Computed values

tetragonal Sc₃MgRu₂(101) surface (P4/mmm), Ru-terminated, with Sc beneath | r2SCAN | half the trace of the surface stress tensor (tensile positive) 1.0 N/m